Calculated properties

## niobium carbide (NbC) [P-6m2, No. 187], cell parameters taken from NbN
DFT-PBEsol results
average nearest-neighbor distance: 2.215 Å
⟨d⟩ from the C site to its 6 NNs: 2.215 Å

## lead vanadium germanide (PbVGe₂) [P3m1, No. 156], cell parameters taken from PbSiGe₂
DFT-PBE results
average nearest-neighbor distance: 2.642 Å
⟨d⟩ from the V site to its 4 NNs: 2.540 Å

## ordered Zr₀.₂₅Hf₀.₇₅O₂ [C222, No. 21], (010) plane strained biaxially by +2%, remaining dimensions unchanged
DFT-PBEsol results
average nearest-neighbor distance: 2.087 Å
min. O–1NN distance: 2.082 Å
longest O–X distance (X = first-shell neighbor): 2.147 Å

## GeO₈SiSn₂ [Pmmm, No. 47], (001) plane strained biaxially by +2%, remaining dimensions unchanged
DFT-PBEsol results
average nearest-neighbor distance: 1.934 Å
min. Si–1NN distance: 1.848 Å
longest Si–X distance (X = first-shell neighbor): 1.942 Å